Simulation summary

amorphous SiO2/predominantly crystalline HfO2 with an oxide layer of 75% tin and 25% gallium by r2SCAN meta-GGA (remark: a learned potential made the glass) → threshold shift 0.114 V, added thickness 2.595 Å, energy per cation from its crystalline oxide 0.683 eV
amorphous SiO2/predominantly crystalline HfO2 with an oxide layer of 75% cerium and 25% lutetium by r2SCAN meta-GGA (remark: a learned potential made the glass) → threshold shift -0.427 V, added thickness 2.874 Å, energy per cation from its crystalline oxide 0.456 eV
amorphous-SiO2/mostly crystalline HfO2 interface with an oxide layer of Ac and Tl in a 50:50 ratio at a dose of 3.6×10¹⁴ cations per cm² by r2SCAN meta-GGA (remark: a learned potential made the glass; this method failed its lab check) → threshold shift -0.551 V, added thickness 1.508 Å, energy per cation from its crystalline oxide -0.927 eV
amorphous SiO2/predominantly crystalline HfO2 with an oxide layer of 75% gallium and 25% carbon by r2SCAN meta-GGA (remark: a learned potential made the glass) → threshold shift 0.051 V, added thickness 2.433 Å, energy per cation from its crystalline oxide 0.231 eV
amorphous SiO2/predominantly crystalline HfO2 with an oxide layer of 50% boron and 50% cerium by r2SCAN meta-GGA (remark: a learned potential made the glass) → threshold shift -0.518 V, added thickness 2.612 Å, energy per cation from its crystalline oxide 0.366 eV
amorphous SiO2/predominantly crystalline HfO2 with an oxide layer of 50% magnesium and 50% thorium by r2SCAN meta-GGA (remark: a learned potential made the glass) → threshold shift -0.279 V, added thickness 2.324 Å, energy per cation from its crystalline oxide 0.284 eV
amorphous SiO2/predominantly crystalline HfO2 with an oxide layer of 75% tin and 25% thulium by r2SCAN meta-GGA (remark: a learned potential made the glass) → threshold shift -0.070 V, added thickness 2.736 Å, energy per cation from its crystalline oxide 0.660 eV
amorphous SiO2/predominantly crystalline HfO2 with an oxide layer of 75% vanadium and 25% tin by r2SCAN meta-GGA (remark: a learned potential made the glass) → threshold shift -0.144 V, added thickness 3.389 Å, energy per cation from its crystalline oxide 0.052 eV
amorphous SiO2/predominantly crystalline HfO2 with an oxide layer of 75% indium and 25% strontium by r2SCAN meta-GGA (remark: a learned potential made the glass) → threshold shift -0.549 V, added thickness 2.404 Å, energy per cation from its crystalline oxide -0.026 eV
amorphous SiO2/largely crystalline HfO2 with an oxide layer of 75% Ho and 25% Gd by r2SCAN meta-GGA (remark: a learned potential made the glass) → threshold shift -0.245 V, added thickness 2.518 Å, energy per cation from its crystalline oxide -0.081 eV
amorphous SiO2/largely crystalline HfO2 with an oxide layer of 50% Al and 50% Mg by r2SCAN meta-GGA (remark: a learned potential made the glass) → threshold shift -0.264 V, added thickness 1.737 Å, energy per cation from its crystalline oxide 0.281 eV
amorphous SiO2/predominantly crystalline HfO2 with an oxide layer of 75% zirconium and 25% lanthanum by r2SCAN meta-GGA (remark: a learned potential made the glass) → threshold shift -0.254 V, added thickness 2.717 Å, energy per cation from its crystalline oxide 0.102 eV
amorphous SiO2/predominantly crystalline HfO2 with an oxide layer of 50% lanthanum and 50% protactinium by r2SCAN meta-GGA (remark: a learned potential made the glass) → threshold shift -0.387 V, added thickness 3.163 Å, energy per cation from its crystalline oxide -0.209 eV
amorphous SiO2/predominantly crystalline HfO2 with an oxide layer of 50% cesium and 50% gadolinium by r2SCAN meta-GGA (remark: a learned potential made the glass) → threshold shift -1.103 V, added thickness 3.329 Å, energy per cation from its crystalline oxide -0.999 eV
amorphous SiO2/predominantly crystalline HfO2 with an oxide layer of 75% vanadium and 25% lutetium by r2SCAN meta-GGA (remark: a learned potential made the glass) → threshold shift -0.112 V, added thickness 3.362 Å, energy per cation from its crystalline oxide -0.137 eV
amorphous SiO2/predominantly crystalline HfO2 with an oxide layer of 50% tin and 50% strontium by r2SCAN meta-GGA (remark: a learned potential made the glass) → threshold shift -0.624 V, added thickness 2.588 Å, energy per cation from its crystalline oxide -0.274 eV